Compound	Space group	Method	Calculated smallest valence-to-conduction band gap at the same k-point [eV]
COS	R3m	GW (G0W0@HSE06)	9.337